PBE run on yttrium scandium indium nitride (YScInN₃) (P3m1) finished: static dielectric constant κ = 52